Calculated properties

r2SCAN+U predicts that the (110) facet of BaF4Ni in Cmc21, orthorhombic (F-terminated, with Ba beneath) has a surface energy σ of 0.66 J m⁻².

r2SCAN predicts that the (001) facet of NiPSc in Pnma, orthorhombic (Ni-terminated, with P beneath) has a surface energy σ of 1.92 J m⁻².

r2SCAN+rVV10 gives the (001) facet of ordered Cd0.5Zn0.5Se in P-4m2, tetragonal (terminated by a half-occupied layer of Cd, with Se beneath) a surface energy σ of 0.68 J m⁻².

r2SCAN gives the (100) facet of Au2InSc in Fm-3m, cubic (terminated by a half-occupied layer of Au, with ScIn beneath) a surface energy σ of 1.32 J m⁻².